First-principles data

EtSH adsorbed on Ge(111), with one H on each top Ge atom, not dissociated, surface concentration 0.80E14 cm-2
functional: rev-vdW-DF2//r2SCAN+rVV10
remark: not checked against measurements
adsorption energy (negative if bound): -0.25 eV

Rh(hfac)(CO)2 adsorbed on Rh(111) precovered with 0.6 hfac per nm², 1.57 nm² cell, hfac: hexafluoroacetylacetonate
functional: optB88-vdW//rev-vdW-DF2
remark: the same calculation in rev-vdW-DF2 missed its lab check on clean surfaces
adsorption energy (negative if bound): -3.34 eV
change in adsorption energy from the clean surface (positive if weaker): 0.07 eV